DFT results

Q: What does hybrid DFT (HSE06) give for aluminum substituting for silicon with added hydrogen close to the interface of SiO2 with the (0001) and (000-1) faces of 4H-SiC (0.6 Å deep in 4H-SiC, interface 1, Si-face (0001) 4H-SiC/SiO2) (remark: one site in one model; its depth differs with its charge)?
A: The net spin polarization N↑ − N↓ in charge state 0 is 0.00 μ_B.